Simulation summary

Formula; Case; Functional; Remark; Result
P-on-In defect near the interface of Al₂O₃ on an In-terminated InP(001) substrate; 0.9 Å into the InP from interface 1, the upper cation-terminated (001) face of InP against Al2O3, at a site bonded to 3 O + 2 P; HISS; "one site in one model; one charge is only metastable; a charge may be bound only by the small cell; the same calculation in HSE06 missed its lab check"; trap energy E_T − E_V for the -1/-2 transition, with respect to the InP valence band 1.85 eV
interstitial H near the interface of HfO2 on In-terminated InP(001); 1.5 Å into the InP from interface 2, the lower cation-terminated (001) face of InP against HfO2, bonded to 1 P at charge +1, bonded to 1 P at charge -1; TASK; "one site in one model; a metastable level in HSE06; a charge may be bound only by the small cell; the same calculation in HSE06 missed its lab check"; trap energy E_T − E_V for the 0/-1 transition, with respect to the InP valence band 1.50 eV